r²SCAN+rVV10 gives orthorhombic InSeBr in No. 31 a magnetic moment of 0.00 μ_B/atom.

DFT-r2SCAN gives monoclinic InCrGeS₄ in No. 10 a m*_DOS,e of 2.23 m0, a minimum directional electron effective mass of 0.67 m0, an electron effective mass in the heaviest direction of 31.06 m0, an energy separation to the next conduction band at the CBM of 0.50 eV, a hole DOS mass of 0.94 m0 and a mh* along the lightest direction of 0.21 m0.